PBEsol predicts that tetragonal Pt2Pd3 (space group I4/mmm, No. 139) has a lowest optical phonon at the zone centre (negative if imaginary) of 69.12 cm⁻¹. MEAM (force field) predicts that MnFe7 (space group Im-3m) has a lowest optical phonon at the zone centre (negative if imaginary) of 110.6 cm⁻¹. rVV10 gives trigonal ReWS3Se (space group P3m1, No. 156) a lowest optical phonon at the zone centre (negative if imaginary) of 16.87 cm⁻¹. PET-OMAD-S (machine-learned potential) gives orthorhombic YZn2Tl (space group Cmcm, No. 63) a lowest optical phonon at the zone centre (negative if imaginary) of 62.35 cm⁻¹. PBEsol predicts that MnNi3S4 (space group P-43m) has a lowest optical phonon at the zone centre (negative if imaginary) of 119.5 cm⁻¹. PET-OMat-S (machine-learned potential) predicts that monoclinic LiRhSi2 (space group P2_1/m, No. 11) (remark: doubtful) has a lowest optical phonon at the zone centre (negative if imaginary) of 20.27 cm⁻¹. SevenNet-0 (machine-learned potential) predicts that tetragonal Sc2OsAg (space group P4/mmm, No. 123) has a lowest optical phonon at the zone centre (negative if imaginary) of 58.89 cm⁻¹. rev-vdW-DF2 predicts that Ga2TeSe (space group P63mc) has a lowest optical phonon at the zone centre (negative if imaginary) of 20.86 cm⁻¹. PBEsol predicts that orthorhombic BaNiGe2 (space group Cmcm, No. 63) has a lowest optical phonon at the zone centre (negative if imaginary) of 74.73 cm⁻¹. MACE-MPA-0 (machine-learned potential) gives Rb2LiScH6 (space group Fm-3m) a lowest optical phonon at the zone centre (negative if imaginary) of 91.19 cm⁻¹. PBEsol predicts that HfZrO4 (space group I41/a) (+1% biaxial strain in the (001) plane, other dimensions held) has a lowest optical phonon at the zone centre (negative if imaginary) of 73.88 cm⁻¹, a mean electronic relative permittivity of 5.368, a long-wavelength refractive index (mean over directions) of 2.317 and a birefringence (extraordinary less ordinary index) of -0.141. LDA+SOC predicts that hexagonal Cs2AgAuTe2 (space group P-6m2, No. 187) has a lowest optical phonon at the zone centre (negative if imaginary) of 33.76 cm⁻¹. PET-MAD-S 1.6 (machine-learned potential) gives monoclinic Ag3Al5 (space group Cm, No. 8) a lowest optical phonon at the zone centre (negative if imaginary) of 64.27 cm⁻¹. LDA gives hexagonal K2Cu (space group P6/mmm, No. 191) a lowest optical phonon at the zone centre (negative if imaginary) of -55.40 cm⁻¹. HSE06 predicts that LaPdPb2 (space group Cmcm) has a lowest optical phonon at the zone centre (negative if imaginary) of -37.31 cm⁻¹. PBEsol predicts that tetragonal La3Mn2N3P2 (space group I4/mmm, No. 139) has a lowest optical phonon at the zone centre (negative if imaginary) of 90.02 cm⁻¹.